Simulation summary

[DFT (PBEsol)] HfSi6Ta2 (space group #21): enthalpy of formation = -0.60 eV per atom
[r2SCAN+rVV10] cubic AlN (110) surface (space group #216), d_slab = 18.6 Å: conduction band minimum below the vacuum level = 2.58 eV [experiment: AlN (wurtzite, P63mc): electron affinity 1.9 eV (298 K)]
[r2SCAN meta-GGA] CoFeMnPt (space group #99): mean density of states in a window of roughly ±0.2 eV centred on E_F = 0.447 states/eV per atom, average Fermi velocity = 4.044 10⁵ m/s, spin polarization near E_F = -41.58 %, maximum local spin moment = 3.846 μB
[DFT (PBE)] CoB, (100) film, about 8 Å thick, with Ni for the outermost Co: mean nearest-neighbour distance = 1.927 Å, thickness excluding van der Waals radii = 6.778 Å, distance from a substituted site to the nearest host atom in the film = 2.006 Å